Simulation summary

At the binary-encounter-Bethe (BEB) theory on G0W0 levels//ωB97X-D3(BJ) level, gaseous Ga(NCO) (name: (isocyanato)gallium) (remark: not checked against measurements) shows an electron-impact TICS at 12 eV of 0.413 Å², an electron-impact TICS at 15 eV of 1.27 Å², an electron-impact TICS at 20 eV of 2.89 Å², an electron-impact TICS at 30 eV of 5.20 Å², an electron-impact TICS at 50 eV of 7.34 Å² and an electron-impact TICS at 70 eV of 7.97 Å².